Within r²SCAN, AlN (space group P63mc) doped with 1.3×10²¹ cm⁻³ Tl (2.78% of the Al sublattice) (periodic dopants in charge state q = 0, undoped lattice parameters from r2SCAN, w/o SOC) (remark: not checked against measurements) is found to have a mean energy of the Tl s level in the conduction band (above the valence band edge) of 4.41 eV, a bottom of the Tl s level in the conduction band (above the valence band edge) of 4.08 eV, a top of the Tl s level in the conduction band (above the valence band edge) of 4.54 eV, a filling of the Tl s level in the conduction band of 0.0 % and a share on Tl of the Tl s level in the conduction band of 38 %.